Crystal, Symmetry, Case, Functional, Calculated band gap [eV]
ZnCoIrZr, "F-43m, #216", "(110) surface, 4.3 Å thick film", PBEsol, 0.00
Au₂CaSiGe, "Fmm2, #42", -, PBEsol, 0.00
CoPSe, "P2₁3, #198", "(001) surface, 8.3 Å thick film", r2SCAN, 0.31
V2WCr3, Cmmm, -, rMS-RPBEl, 0.00